Calculated properties

tetragonal BeCdSe2 in P-4m2, no. 115
functional: PET-OMat-S+D3(BJ) (machine-learned potential)
remark: doubtful: the cell and its end members may not have kept one structure
mixing enthalpy with respect to F-43m BeSe and F-43m CdSe: 75.06 meV per atom